formula & space group & case & theory & formation energy [eV per atom] & experimental value \\
\hline
DyCuW2O8 (dysprosium copper tungsten oxide) & P2/c & - & DFT-r2SCAN & -2.48 & - \\
Ga2AlTe3 (gallium aluminum telluride) & C2/m & - & DFT-r2SCAN & -0.46 & - \\
Pd3Ge4 (palladium germanide) & R-3m & - & DFT-r2SCAN & -0.23 & - \\
In31HfTe16S32 & P1 & - & r²SCAN+rVV10 & -0.62 & - \\
orthorhombic YCrO3 & - & - & DFT-HSE06 & -3.08 & - \\
Dy3Y2S7 (dysprosium yttrium sulfide) & C2/m & - & DFT-r2SCAN & -2.40 & - \\
SiSe2 & Fdd2 & - & r²SCAN+rVV10 & -0.49 & SiSe2 (phase not stated): formation enthalpy -177.6 kJ/mol, or -0.6136 eV/atom (single crystal, 298.15 K, fluorine combustion calorimetry) \\
intermetallic Mn5Co3 & Im-3m & - & DFT-r2SCAN & -0.14 & - \\
SrRh2Si9 (strontium rhodium silicide) & C2/c & - & DFT-r2SCAN & -0.36 & - \\
CuMg2InSe4 (copper magnesium indium selenide) & I-42m & - & DFT-r2SCAN & -1.00 & - \\
NaTmW2O8 & P2/c & - & DFT-r2SCAN & -2.75 & - \\
Hf18BC12O5 & Cm & treated as non-magnetic & DFT-r2SCAN & -1.59 & - \\
In2Hf5N3 (indium hafnium nitride) & R-3m & - & DFT-r2SCAN & -1.28 & - \\
Sc6Te3Se2 & C2/m & - & DFT-r2SCAN & -1.29 & - \\
FeIn12V3O28 & Imm2 & - & DFT-r2SCAN & -1.92 & - \\
Na6Ca3U2O12 (sodium calcium uranium oxide) & C2 & - & r²SCAN+rVV10 & -2.80 & - \\
SnV3O8 (tin vanadium oxide) & P2 & - & DFT-HSE06 & -2.31 & - \\
Y2TeSe & R3m & - & DFT-r2SCAN & -1.70 & - \\
HfMnSb2 (hafnium manganese antimonide) & P-3m1 & - & DFT-r2SCAN & -0.44 & - \\
Zr2V3Si4 (zirconium vanadium silicide) & Pnma & - & DFT-r2SCAN & -0.82 & - \\
CaScH5 & C2/c & - & DFT-r2SCAN & -0.60 & - \\
BiScO4 (bismuth scandium oxide) & P2/c & - & HSE06+D3 & -2.06 & - \\
rock-salt LaN & Fm-3m & - & DFT-r2SCAN & -1.52 & formation enthalpy -72 kcal/mol (298 K) \\
Bi15AlO24 (bismuth aluminum oxide) & P1 & - & r²SCANh & -1.34 & - \\